Within r2SCAN+rVV10, the K<sub>3</sub>BrCl<sub>2</sub> (21-32) surface [P-3m1, no. 164] is found to have a γ<sub>surf</sub> of 0.29 J/m^2.

the Tb<sub>5</sub>BiTe<sub>5</sub> (20-1) surface [C2/m, no. 12] was studied in r2SCAN+rVV10, where its γ<sub>surf</sub> equals 0.61 J/m^2.

the CaCr<sub>4</sub>C<sub>4</sub> (110) surface [I4/m, no. 87] was studied in r2SCAN, where its γ<sub>surf</sub> equals 1.83 J/m^2.

Within r2SCAN+rVV10, the MgHgZn<sub>2</sub>Se<sub>4</sub> (102) surface [I-42m, no. 121] is found to have a γ<sub>surf</sub> of 0.49 J/m^2.

Within r2SCAN, the NdMoO<sub>4</sub>Br (01-1) surface [P-1, no. 2] is found to have a γ<sub>surf</sub> of 0.43 J/m^2.

the Mg<sub>2</sub>Ni<sub>3</sub>O<sub>8</sub> (10-14) surface [R-3m, no. 166] (spin polarisation off) was studied in r2SCAN+U, where its γ<sub>surf</sub> equals 1.86 J/m^2.

Within r2SCAN, the Fe<sub>2</sub>Ir (103) surface [I4/mmm, no. 139] is found to have a γ<sub>surf</sub> of 2.49 J/m^2.

Within r2SCAN, the Ca<sub>3</sub>Au<sub>2</sub>Bi<sub>2</sub> (111) surface [Cmmm, no. 65] is found to have a γ<sub>surf</sub> of 0.59 J/m^2.